First-principles data

formula  space group  theory  orbital moment μ_L of Mn for spins parallel to the a axis [Bohr magnetons]  orbital moment μ_L of Fe for spins parallel to the a axis [Bohr magnetons]  Mn orbital magnetic moment (spin quantization axis along b) [Bohr magnetons]  Fe orbital magnetic moment (spin quantization axis along b) [Bohr magnetons]
Al2FeMn  Pmm2, No. 25  r2SCAN+SOC  0.019  0.054  0.016  0.053